According to PBEsol+D3, Al<sub>2</sub>ZnSe<sub>2</sub>S<sub>2</sub> (space group #3) (remark: doubtful) has an orientationally averaged effective hole mass (harmonic average) of 0.869 mₑ. According to LDA, MnSrCs<sub>2</sub>I<sub>4</sub>Br<sub>2</sub> (space group #139) has an orientationally averaged effective hole mass (harmonic average) of 0.854 mₑ and a maximum local spin moment of 4.311 μ_B. At the r2SCAN level, Li<sub>2</sub>Ba<sub>2</sub>SbBi (space group #187) shows an orientationally averaged effective hole mass (harmonic average) of 0.237 mₑ. At the LDA level, GaK<sub>3</sub>P<sub>2</sub>O<sub>8</sub> (space group #12) shows an orientationally averaged effective hole mass (harmonic average) of 1.931 mₑ. At the PBEsol level, HgZnCd2Te4 (space group Pmm2) shows an orientationally averaged effective hole mass (harmonic average) of 0.084 mₑ, a Hill shear modulus of 15.97 GPa, an aggregate Young's modulus Y (VRH) of 42.66 GPa, a maximum phonon frequency at Γ (simulation cell) of 173.3 cm⁻¹, a mixing energy relative to HgZn<sub>3</sub>Te<sub>4</sub> and HgCd<sub>3</sub>Te<sub>4</sub> in the Pmm2 structure of 4.592 meV/atom and a ν<sub>H</sub> of 0.336. At the PBEsol level, Mg<sub>4</sub>HgSSe<sub>4</sub> (space group #160) shows an orientationally averaged effective hole mass (harmonic average) of 0.285 mₑ. According to TASK, Mn<sub>2</sub>La<sub>2</sub>O<sub>3</sub>S<sub>2</sub> (space group #139) (remark: doubtful) has an orientationally averaged effective hole mass (harmonic average) of 2.087 mₑ. According to r2SCAN, Zn<sub>5</sub>STe<sub>4</sub> (space group #44) has an orientationally averaged effective hole mass (harmonic average) of 0.379 mₑ.